Computed values

- amorphous In-Zn oxide (In:Zn = 5:1), O atom (bonded to 2 In and 1 Zn; 2.63 Å from the defect) at an O vacancy holding one H (charge +1; as H on metal; the missing O was bonded to 3 In; nearest metals In at 2.0 Å, In at 2.0 Å, In at 2.2 Å, Zn at 3.3 Å and In at 3.6 Å): r2SCAN (remark: such values missed their lab check; a learned potential made the glass) ¹⁷O NMR quadrupolar coupling parameter C_Q 4.50 MHz, quadrupolar asymmetry 0.42
- amorphous Ga-Zn oxide (Ga:Zn = 1:1), O atom (neighbours Ga at 1.82 Å (which has 4 O), Ga at 1.84 Å (4 O), Zn at 2.01 Å (4 O); 2.84 Å from the defect) at an O vacancy holding one H (charge +1; as H on metal; the missing O was bonded to 2 Ga and 1 Zn; nearest metals Ga at 1.8 Å, Zn at 2.0 Å, Ga at 2.8 Å, Ga at 3.5 Å and Ga at 3.6 Å): LAK on r2SCAN geometries (remark: such values missed their lab check; a learned potential made the glass; the sign means little, as η is near 1) ¹⁷O NMR quadrupolar coupling parameter C_Q -3.64 MHz, quadrupolar asymmetry 0.92
- amorphous In2O3, O atom (bonded to 3 In; 3.00 Å from the defect) at interstitial H (charge +1; as a hydroxyl; nearest metals In at 2.4 Å, In at 2.4 Å, In at 2.5 Å, In at 2.7 Å and In at 3.5 Å): HSE06 on r2SCAN geometries (remark: such values missed their lab check; a learned potential made the glass; the structure isn't a minimum in HSE06) ¹⁷O NMR quadrupolar coupling parameter C_Q 4.23 MHz
- amorphous Ga-Zn mixed oxide with a molar Ga-to-Zn ratio of 5:1, O atom (bonded to 3 Ga; 3.57 Å from the defect) at an O vacancy (charge +2; the missing O was bonded to 3 Ga; nearest metals Ga at 2.0 Å, Ga at 2.2 Å, Ga at 2.2 Å, Ga at 3.1 Å and Ga at 3.6 Å): LAK on r2SCAN geometries (remark: such values missed their lab check; a learned potential made the glass) ¹⁷O NMR quadrupolar coupling parameter C_Q 5.46 MHz